Calculated properties

WReO6 (P4/mmm, No. 123), +3% uniaxial strain along [001]
functional: PET-OMAD-S (machine-learned potential)
volume per atom: 13.8 A^3/atom

ordered Ga0.8Al0.2As0.8Sb0.2 (Imm2, No. 44), -1.2% uniaxial strain along [001]
functional: PBE+D4
volume per atom: 23.8 A^3/atom